According to ωB97M-V//r2SCAN+rVV10, the reaction CaCl2* + NH3(g) → CaCl2(NH3)* at a top Ca atom (originally bonded to 5 O) on adsorbate-free CaO(100) (lateral cell area of 1.37 nm²) (remark: not checked against measurements; a state may be metastable) has a reaction energy of the ligand's uptake of -0.21 eV. According to r2SCAN+rVV10, the reaction Cu(CH3CN)* + CH3CN(g) → Cu(CH3CN)2* at a top Cu atom (originally bonded to 3 Cl) on CuCl (110) surface (lateral cell area of 1.60 nm²) (remark: not checked against measurements; the whole slab distorted, so it may not be the real surface) has a reaction energy of the ligand's uptake of -1.00 eV. According to rev-vdW-DF2//r2SCAN+rVV10, the reaction Zr(dmae)2* + F* + Hdmae(g) → Zr(dmae)3* + HF(g) (dmae = 2-dimethylaminoethoxide) at the added Zr atom (originally bonded to 6 F) on β-ZrF4(100) with one extra ZrF4 unit (lateral cell area of 1.54 nm²) (remark: not checked against measurements) has a reaction energy of the ligand's uptake of 0.03 eV. According to ωB97M-V//r2SCAN+rVV10, the reaction AlCl3(CO)* + CO(g) → AlCl3(CO)2* at a top Al atom (originally bonded to 3 O) on bare α-Al2O3(0001) (1.37 nm² cell) (remark: not checked against measurements; a state may be metastable; the last uptake includes an O atom's return to its site) has a reaction energy of the ligand's uptake of -0.17 eV. According to ωB97M-V//r2SCAN+rVV10, the reaction Ga* + F* + CF3COOH(g) → Ga(CF3COO)* + HF(g) at a top Ga atom (originally bonded to 5 F) on GaF3(01-12) at its fivefold site (2.01 nm² cell) (remark: not checked against measurements) has a reaction energy of the ligand's uptake of -1.07 eV. According to RPBE//r2SCAN+rVV10, the reaction Cd(acac)* + F* + Sn(acac)2(g) → Cd(acac)2* + SnF(acac)(g) at a top Cd atom (originally bonded to 7 F) on CdF2 (111) surface (lateral cell area of 1.50 nm²) (remark: not checked against measurements) has a reaction energy of the ligand's uptake of 0.45 eV. According to r2SCAN+rVV10, the reaction FeCl* + F* + HCl(g) → FeCl2* + HF(g) at a top Fe atom (originally bonded to 5 F) on FeF3(01-12) at its fivefold site (1.33 nm² cell) (remark: not checked against measurements; a state may be metastable) has a reaction energy of the ligand's uptake of 0.13 eV. At the r2SCAN+rVV10 level, the reaction ZrH2* + F* + SiH4(g) → ZrH3* + SiH3F(g) at the added Zr atom (originally bonded to 6 F) on β-ZrF4(100) with one extra ZrF4 unit (lateral cell area of 1.54 nm²) (remark: not checked against measurements) shows a reaction energy of the ligand's uptake of 0.93 eV. At the rev-vdW-DF2//r2SCAN+rVV10 level, the reaction Hf* + F* + SiH4(g) → HfH* + SiH3F(g) at a top Hf atom (originally bonded to 6 F) on amorphous-state HfOF2 (lateral cell area of 1.39 nm²) (remark: not checked against measurements; one site of one small amorphous model) shows a reaction energy of the ligand's uptake of 1.02 eV. According to r2SCAN+rVV10, the reaction CaI* + F* + HI(g) → CaI2* + HF(g) at a top Ca atom (originally bonded to 7 F) on CaF2(111) (1.52 nm² cell) (remark: not checked against measurements; a state may be metastable) has a reaction energy of the ligand's uptake of 0.01 eV. At the r2SCAN+rVV10 level, the reaction Si(SCH3)* + CH3SH(g) → Si(SCH3)2* + H* (on O) at a top Si atom (originally bonded to 4 O) on amorphous SiO2 with 1.4 free OH per nm² (1.45 nm² cell) (remark: not checked against measurements; a state may be metastable; another Si also takes a fifth neighbour, which the equation doesn't show; one patch of a glass that a learned potential made; the site is in a strained three-membered ring; the surface is metastable, as it has a lower form) shows a reaction energy of the ligand's uptake of -0.22 eV. At the r2SCAN+rVV10 level, the reaction Hf* + F* + CH3COOH(g) → Hf(CH3COO)* + HF(g) at a top Hf atom (originally bonded to 6 F; already out on the surface, 6.3 Å from its lattice site) on fluorinated monoclinic HfO2(-111) surface at a F coverage of 18.3 nm⁻² (on a reconstructed surface, cell area 1.31 nm²) (remark: not checked against measurements; the surface has many rebuilt forms, and lower ones may exist; the surface is metastable, as it has a lower form) shows a reaction energy of the ligand's uptake of -0.62 eV.